[LC-ωPBE-D3(BJ)/SMD//B3LYP-D4] the aqueous cleavage of the Si-O bond of Si(OH)3-OSiF3 (a cluster model of SiO2) by acid hydrolysis with H3O⁺, 3 further explicit waters, etchant at 1 mol/L, associative path (remark: this method missed its lab check; probably too high, as the hydronium must stay beside the bond): Gibbs free energy barrier at 25 °C (largest rise from the reactants or any preceding minimum) = 79.7 kJ/mol, log10 of the reaction rate per bond in 1/s from the Eyring equation at 25 °C with 1 M etchant = -1.2
[ωB97M-V/C-PCM//B3LYP-D4] the aqueous oxidation of the In-Sb bond of In(OH)2(H2O)-SbH2 (a cluster model of InSb) by H2O2, 3 further explicit waters, etchant at 1 mol/L, an alternative to the lowest path found, multistep oxidation (remark: this method missed its lab check; probably too high, as this functional overestimates saddles with a long O-O bond; the metal has fewer neighbors than in many solids, so may react far more easily than its film; the metal may hold too few waters; ωB97M-V's barriers on metals are below measured ones): Gibbs free energy barrier at 25 °C (largest rise from the reactants or any preceding minimum) = 135.5 kJ/mol
[PBE0-D3(BJ)/SMD//B3LYP-D4] the aqueous cleavage of the Si-O bond of Si(NH2)2(OH)-OSiH3 (a cluster model of silicon oxynitride) by HF, 3 further explicit waters, etchant at 1 mol/L, associative path (remark: this method missed its lab check; probably overstates the barrier, as another protonated group would leave first): Gibbs free energy barrier at 25 °C (largest rise from the reactants or any preceding minimum) = 66.8 kJ/mol, log10 of the reaction rate per bond in 1/s from the Eyring equation at 25 °C with 1 M etchant = 1.1
[ωB97M-V/C-PCM//B3LYP-D4] H₃PO₄-assisted hydrolysis of the Si-Cl bond of Si(SiH₃)₃-Cl (cluster model of halogen-etched Si) in water, associative pathway, 3 additional explicit waters, etchant concentration 1 mol/L (remark: this method missed its lab check): Gibbs free energy barrier at 25 °C (largest rise from the reactants or any preceding minimum) = 41.6 kJ/mol, log10 of the reaction rate per bond in 1/s from the Eyring equation at 25 °C with 1 M etchant = 5.5
[r2SCAN-D4/SMD//B3LYP-D4] aqueous-phase scission of the zirconium–oxygen bond in Zr(OH)₃-OZr(OH)₃ (a molecular model for ZrO₂) by the H₂PO₄⁻ ion, explicit solvation by 3 further H2O, 1 mol dm⁻³ etchant, mechanism in which the metal first coordinates the new ligand (remark: this method missed its lab check; the metal has fewer neighbors than in many solids, so may react far more easily than its film; the metal may hold too few waters; ωB97M-V's barriers on metals are below measured ones; forms with a further bridge, which can be much lower, were left out): Gibbs free energy barrier at 25 °C (largest rise from the reactants or any preceding minimum) = 43.6 kJ/mol, log10 of the reaction rate per bond in 1/s from the Eyring equation at 25 °C with 1 M etchant = 5.2
[ωB97M-V/SMD//B3LYP-D4] reaction of H₃PO₄ with the arsenic-doped oxide model cluster Si(OH)₃-OAs(OH)₂ in water that breaks the Si–O bond, extra explicit waters: 3, etchant: 1 M, mechanism: associative, path: alternative to the lowest found (remark: this method missed its lab check): Gibbs free energy barrier at 25 °C (largest rise from the reactants or any preceding minimum) = 73.6 kJ/mol
[LC-ωPBE-D3(BJ)/SMD//B3LYP-D4] the aqueous cleavage of the In-N bond of InCl2(H2O)-NH2 (a cluster model of InN) by HF, 3 further explicit waters, etchant at 1 mol/L, a path on which the metal first binds the new group (remark: this method missed its lab check; the metal has fewer neighbors than in many solids, so may react far more easily than its film; the metal may hold too few waters; ωB97M-V's barriers on metals are below measured ones): Gibbs free energy barrier at 25 °C (largest rise from the reactants or any preceding minimum) = 62.2 kJ/mol, log10 of the reaction rate per bond in 1/s from the Eyring equation at 25 °C with 1 M etchant = 1.9
[r2SCAN-D4/SMD//B3LYP-D4] aqueous cleavage of the Si-O bond of Si(C3H7)(OH)2-OSiH3 (a cluster model of a low-k film or a silane's monolayer) by water, +3 explicit H2O, pure H2O, associative, not the lowest path found (remark: this method missed its lab check): Gibbs free energy barrier at 25 °C (largest rise from the reactants or any preceding minimum) = 100.1 kJ/mol
[ωB97M-V/C-PCM//B3LYP-D4] aqueous cleavage of the In-O bond of In(OH)2(H2O)-OGa(OH)2(H2O) (a cluster model of an oxide of In, Ga, Zn or Sn, such as IGZO or ITO) by F⁻, explicit solvation by 3 further H2O, 1 mol dm⁻³ etchant, mechanism in which the metal first coordinates the new ligand (remark: this method missed its lab check; the metal has fewer neighbors than in many solids, so may react far more easily than its film; the metal may hold too few waters; ωB97M-V's barriers on metals are below measured ones; forms with a further bridge, which can be much lower, were left out): Gibbs free energy barrier at 25 °C (largest rise from the reactants or any preceding minimum) = 34.0 kJ/mol, log10 of the reaction rate per bond in 1/s from the Eyring equation at 25 °C with 1 M etchant = 6.8
[ωB97M-V/SMD//B3LYP-D4] Ge–O bond rupture in GeH₃-OH on reaction with H₃PO₄ in aqueous medium, associative pathway, 3 additional explicit waters, etchant concentration 1 mol/L (remark: this method missed its lab check): Gibbs free energy barrier at 25 °C (largest rise from the reactants or any preceding minimum) = 54.1 kJ/mol, log10 of the reaction rate per bond in 1/s from the Eyring equation at 25 °C with 1 M etchant = 3.3, Eyring log(k_2/M⁻¹ s⁻¹) per bond at 25 °C and infinite dilution = 3.3
[ωB97M-V/C-PCM//B3LYP-D4] HF-mediated hydrolytic cleavage of the Si–Cl bond of SiCl₃-Cl in water, extra explicit waters: 3, etchant: 1 M, mechanism: associative, path: alternative to the lowest found (remark: this method missed its lab check): Gibbs free energy barrier at 25 °C (largest rise from the reactants or any preceding minimum) = 60.2 kJ/mol
[LC-ωPBE-D3(BJ)/SMD//B3LYP-D4] Si–N bond cleavage in Si(NH₂)₃-N(CH₃)SiH₃ (a cluster model of SiCN) by HF in aqueous solution, associative pathway, 3 additional explicit waters, etchant concentration 1 mol/L (remark: this method missed its lab check; probably overstates the barrier, as another protonated group would leave first; ωB97M-V's Si-N barriers are far below those from measured etch rates): Gibbs free energy barrier at 25 °C (largest rise from the reactants or any preceding minimum) = 41.7 kJ/mol, log10 of the reaction rate per bond in 1/s from the Eyring equation at 25 °C with 1 M etchant = 5.5
[LC-ωPBE-D3(BJ)/SMD//B3LYP-D4] Si(CH₃)(OH)₂–OSiH₃ + F⁻(aq) (Si–O cleavage, low-k OSG cluster model), associative pathway, 3 additional explicit waters, etchant concentration 1 mol/L (remark: this method missed its lab check): Gibbs free energy barrier at 25 °C (largest rise from the reactants or any preceding minimum) = 74.8 kJ/mol, log10 of the reaction rate per bond in 1/s from the Eyring equation at 25 °C with 1 M etchant = -0.3
[DLPNO-CCSD(T)/CBS//B3LYP-D4 plus ωB97M-V/SMD solvation] Si–O bond rupture in Si(OH)₃-OH on reaction with HF in aqueous medium, 1 further explicit water, etchant at 1 mol/L, associative path (remark: this method missed its lab check): Gibbs free energy barrier at 25 °C (largest rise from the reactants or any preceding minimum) = 86.3 kJ/mol, log10 of the reaction rate per bond in 1/s from the Eyring equation at 25 °C with 1 M etchant = -2.3
[r2SCAN-D4/SMD//B3LYP-D4] the aqueous cleavage of the Ge-O bond of Ge(OH)3-OGeH3 (a cluster model of GeO2) by H2O2 (keeping its O-O bond), 3 further explicit waters, etchant at 1 mol/L, associative path (remark: this method missed its lab check): Gibbs free energy barrier at 25 °C (largest rise from the reactants or any preceding minimum) = 41.5 kJ/mol, log10 of the reaction rate per bond in 1/s from the Eyring equation at 25 °C with 1 M etchant = 5.5
[ωB97M-V/C-PCM//B3LYP-D4] oxidation of the Si–Ge bond in the SiGe cluster model SiH(GeH₃)(SiH₃)-GeH₃ by HO₂⁻ in water, 3 additional explicit water molecules, 1 M etchant, stepwise oxidation (remark: this method missed its lab check; ωB97M-V's barriers for Ge and SiGe are far above those from measured etch rates): Gibbs free energy barrier at 25 °C (largest rise from the reactants or any preceding minimum) = 44.7 kJ/mol, log10 of the reaction rate per bond in 1/s from the Eyring equation at 25 °C with 1 M etchant = 5.0
[r2SCAN-D4/SMD//B3LYP-D4] splitting of SiH₂(GeH₃)-GeH₃ (model cluster for SiGe) at its Si–Ge bond by the HF₂⁻ anion together with the NH₄⁺ cation in aqueous medium, microsolvated by 3 additional H2O, c(preassociated etchant) = 1 mol/L, competing associative path, not the lowest path found (remark: this method missed its lab check; ωB97M-V's barriers for Ge and SiGe are far above those from measured etch rates): Gibbs free energy barrier at 25 °C (largest rise from the reactants or any preceding minimum) = 88.9 kJ/mol
[PBE0-D3(BJ)/SMD//B3LYP-D4] the aqueous cleavage of the Si-N bond of Si(OSiH3)2(NH2)-NHSiH3 (a cluster model of silicon oxynitride) by HF, 3 further explicit waters, etchant at 1 mol/L, a second alternative to the lowest path found, associative path (remark: this method missed its lab check; ωB97M-V's Si-N barriers are far below those from measured etch rates): Gibbs free energy barrier at 25 °C (largest rise from the reactants or any preceding minimum) = 66.7 kJ/mol
[ωB97M-V/C-PCM//B3LYP-D4] Si–Si bond rupture in aqueous medium with NH₃ as the etching species (silicon represented by the cluster Si(SiH₃)F₂–SiH₃), associative pathway, 3 additional explicit waters, etchant concentration 1 mol/L (remark: this method missed its lab check): largest free energy barrier at 25 °C measured from the reactants or any preceding on- or off-pathway minimum = 110.0 kJ/mol, log10 of the reaction rate per bond in 1/s from the Eyring equation at 25 °C with 1 M etchant = -6.5
[ωB97M-V/SMD//B3LYP-D4] aqueous cleavage of the Si-O bond of Si(C3H7)(OH)2-OSiH3 (a cluster model of a low-k film or a silane's monolayer) by HF2⁻, associative pathway, 3 additional explicit waters, etchant concentration 1 mol/L (remark: this method missed its lab check; a lower path may exist): Gibbs free energy barrier at 25 °C (largest rise from the reactants or any preceding minimum) = 62.2 kJ/mol, log10 of the reaction rate per bond in 1/s from the Eyring equation at 25 °C with 1 M etchant = 1.9, Eyring log(k_2/M⁻¹ s⁻¹) per bond at 25 °C and infinite dilution = 1.9
[r2SCAN-D4/SMD//B3LYP-D4] H₃O⁺-promoted hydrolysis of the Si–N bond of the Si3N4 model cluster Si(NH₂)₂(OH)-NH₂ in water, extra explicit waters: 3, etchant: 1 M, mechanism: associative, path: alternative to the lowest found (remark: this method missed its lab check; a structure keeps a stray imaginary mode; ωB97M-V's Si-N barriers are far below those from measured etch rates): Gibbs free energy barrier at 25 °C (largest rise from the reactants or any preceding minimum) = 34.2 kJ/mol
[PBE0-D3(BJ)/SMD//B3LYP-D4] the aqueous cleavage of the Si-N bond of Si(NH2)2F-NHSiH3 (a cluster model of silicon nitride) by HF2⁻, 2 further explicit waters, etchant at 1 mol/L, a second alternative to the lowest path found, associative path (remark: this method missed its lab check; ωB97M-V's Si-N barriers are far below those from measured etch rates): Gibbs free energy barrier at 25 °C (largest rise from the reactants or any preceding minimum) = 59.0 kJ/mol
[PBE0-D3(BJ)/SMD//B3LYP-D4] Ge–O bond cleavage by aqueous F⁻ in Ge(OH)₃-OSiH₃ (a cluster model of SiGe oxide), associative pathway, 3 additional explicit waters, etchant concentration 1 mol/L (remark: this method missed its lab check): Gibbs free energy barrier at 25 °C (largest rise from the reactants or any preceding minimum) = 52.3 kJ/mol, log10 of the reaction rate per bond in 1/s from the Eyring equation at 25 °C with 1 M etchant = 3.6
[LC-ωPBE-D3(BJ)/SMD//B3LYP-D4] breaking of the Si-O bond of Si(CH₃)₃-OSi(CH₃)₃ by acid hydrolysis with H₃O⁺ as the aqueous etchant, with 3 extra water molecules treated explicitly, 1 mol L⁻¹ etchant, direct pathway involving no adduct (remark: this method missed its lab check; a structure keeps a stray imaginary mode; probably too high, as the hydronium must stay beside the bond): Gibbs free energy barrier at 25 °C (largest rise from the reactants or any preceding minimum) = 88.4 kJ/mol, log10 of the reaction rate per bond in 1/s from the Eyring equation at 25 °C with 1 M etchant = -2.7
[ωB97M-V/SMD//B3LYP-D4] aqueous VO(OH)₂-OVO(OH)₂ + F⁻ reaction (V–O cleavage, V₂O₅ cluster model), explicit solvation by 3 further H2O, 1 mol dm⁻³ etchant, mechanism in which the metal first coordinates the new ligand (remark: this method missed its lab check; the metal has fewer neighbors than in many solids, so may react far more easily than its film; the metal may hold too few waters; ωB97M-V's barriers on metals are below measured ones; forms with a further bridge, which can be much lower, were left out): Gibbs free energy barrier at 25 °C (largest rise from the reactants or any preceding minimum) = 33.3 kJ/mol, log10 of the reaction rate per bond in 1/s from the Eyring equation at 25 °C with 1 M etchant = 7.0
[ωB97M-V/C-PCM//B3LYP-D4] aqueous oxidation of the Si-As bond of Si(OH)3-AsH2 (a cluster model of arsenic-doped silicon) by peracetic acid, extra explicit H2O: 3, etchant: 1 mol/L, path: alternative to lowest found, mechanism: multistep oxidation (remark: this method missed its lab check): Gibbs free energy barrier at 25 °C (largest rise from the reactants or any preceding minimum) = 90.0 kJ/mol
[ωB97M-V/SMD//B3LYP-D4] dimer opening by HF₂⁻ in water at the Si-Si bond of SiF-Si (silicon cluster model: Si9 cage from Si(100), H-terminated), associative pathway, 3 additional explicit waters, etchant concentration 1 mol/L (remark: this method missed its lab check): Gibbs free energy barrier at 25 °C (largest rise from the reactants or any preceding minimum) = 58.1 kJ/mol, log10 of the reaction rate per bond in 1/s from the Eyring equation at 25 °C with 1 M etchant = 2.6, Eyring log(k_2/M⁻¹ s⁻¹) per bond at 25 °C and infinite dilution = 2.6
[PBE0-D3(BJ)/SMD//B3LYP-D4] Ga–P bond cleavage in Ga(OH)₂(H₂O)-PH₂ (a cluster model of GaP) by HF in aqueous solution, 1 further explicit water, etchant at 1 mol/L, a path on which the metal first binds the new group (remark: this method missed its lab check; the metal has fewer neighbors than in many solids, so may react far more easily than its film; the metal may hold too few waters; ωB97M-V's barriers on metals are below measured ones): Gibbs free energy barrier at 25 °C (largest rise from the reactants or any preceding minimum) = 57.7 kJ/mol, log10 of the reaction rate per bond in 1/s from the Eyring equation at 25 °C with 1 M etchant = 2.7
[ωB97M-V/C-PCM//B3LYP-D4] the aqueous cleavage of the Zn-O bond of Zn(OH)(H2O)2-OZn(OH)(H2O)2 (a cluster model of an oxide of In, Ga, Zn or Sn, such as IGZO or ITO) by HF with H3O⁺, 3 further explicit waters, etchant at 1 mol/L, its parts already together, a path on which the metal first binds the new group (remark: this method missed its lab check; the metal has fewer neighbors than in many solids, so may react far more easily than its film; the metal may hold too few waters; ωB97M-V's barriers on metals are below measured ones; forms with a further bridge, which can be much lower, were left out): Gibbs free energy barrier at 25 °C (largest rise from the reactants or any preceding minimum) = 19.4 kJ/mol, log10 k (Eyring, per bond, k in s⁻¹, 25 °C, 1 M preassociated etchant) = 9.4
[ωB97M-V/SMD//B3LYP-D4] aqueous cleavage of the Si-O bond of Si(OH)3-OAs(OH)2 (a cluster model of arsenic-doped oxide) by HF with H3O⁺, microsolvated by 3 additional H2O, c(preassociated etchant) = 1 mol/L, competing associative path, not the lowest path found (remark: this method missed its lab check): Gibbs free energy barrier at 25 °C (largest rise from the reactants or any preceding minimum) = 53.4 kJ/mol
[r2SCAN-D4/SMD//B3LYP-D4] oxidation of the Ge–Si bond in the SiGe cluster model GeH(OH)₂-SiH₃ by HO₂⁻ in water, 3 additional explicit water molecules, 1 M etchant, stepwise oxidation (remark: this method missed its lab check; ωB97M-V's barriers for Ge and SiGe are far above those from measured etch rates): Gibbs free energy barrier at 25 °C (largest rise from the reactants or any preceding minimum) = 15.2 kJ/mol, log10 of the reaction rate per bond in 1/s from the Eyring equation at 25 °C with 1 M etchant = 10.1
[LC-ωPBE-D3(BJ)/SMD//B3LYP-D4] the aqueous cleavage of the Ge-O bond of GeH2(SiH3)-OH (a cluster model of SiGe) by HF, 3 further explicit waters, etchant at 1 mol/L, associative path (remark: this method missed its lab check): Gibbs free energy barrier at 25 °C (largest rise from the reactants or any preceding minimum) = 62.1 kJ/mol, log10 of the reaction rate per bond in 1/s from the Eyring equation at 25 °C with 1 M etchant = 1.9